{"formula": "TiMoRu₆", "sg": "P4/mmm", "xc": "PET-OMAD-S (machine-learned potential)", "V/N [Å3/atom]": 14}
{"formula": "KAgO2", "sg": "C2/c", "xc": "SevenNet-l3i5+D3(BJ) (machine-learned potential)", "V/N [Å3/atom]": 20}
{"formula": "BaPt3", "sg": "R-3m", "case": "-1.5% uniaxial strain along [11-20]", "xc": "PBEsol", "V/N [Å3/atom]": 24}
{"formula": "SiTeH₂", "sg": "Cm", "xc": "rVV10", "V/N [Å3/atom]": 23}
{"formula": "pyrochlore Lu2Ti2O7", "sg": "Fd-3m", "case": "+0.5% uniaxial strain along [001]", "xc": "r²SCAN", "V/N [Å3/atom]": 11}
{"formula": "TiCu4Al", "sg": "Cmmm", "xc": "EAM (force field)", "V/N [Å3/atom]": 14}
{"formula": "BSiPN₄", "sg": "R3", "case": "+3% biaxial strain in the (10-10) plane", "xc": "PBEsol+D3", "V/N [Å3/atom]": 12}
{"formula": "CsPSSe₂", "sg": "Immm", "xc": "r2SCAN+SOC", "V/N [Å3/atom]": 34}